{"compound": "Mg2Rh2In3", "space_group": "C2/m", "method": "r²SCAN", "width of the hyperbolic frequency range [eV]": 0.00, "⟨ε_2^inter⟩ (800–2500 nm)": 29}
{"compound": "Mg4HfIn5", "space_group": "P4/mmm", "method": "r²SCAN", "width of the hyperbolic frequency range [eV]": 0.00, "⟨ε_2^inter⟩ (800–2500 nm)": 60}
{"compound": "CaYGa6", "space_group": "Pmm2", "method": "r²SCAN", "width of the hyperbolic frequency range [eV]": 0.00, "⟨ε_2^inter⟩ (800–2500 nm)": 50}
{"compound": "Cu6Zn6Sn", "space_group": "Immm", "method": "r²SCAN", "width of the hyperbolic frequency range [eV]": 0.00, "⟨ε_2^inter⟩ (800–2500 nm)": 86}
{"compound": "Sr2MgPt4Ge3", "space_group": "P-4m2", "method": "r²SCAN", "width of the hyperbolic frequency range [eV]": 0.00, "⟨ε_2^inter⟩ (800–2500 nm)": 33}
{"compound": "Ag2SbAsTe4", "space_group": "P2/m", "method": "r2SCAN+rVV10", "width of the hyperbolic frequency range [eV]": 0.00, "⟨ε_2^inter⟩ (800–2500 nm)": 29}
{"compound": "Ca2RhCu3Ga4", "space_group": "P-4m2", "method": "r²SCAN", "width of the hyperbolic frequency range [eV]": 0.00, "⟨ε_2^inter⟩ (800–2500 nm)": 46}
{"compound": "YNiAl2", "space_group": "Cmmm", "method": "r²SCAN", "width of the hyperbolic frequency range [eV]": 0.00, "⟨ε_2^inter⟩ (800–2500 nm)": 24}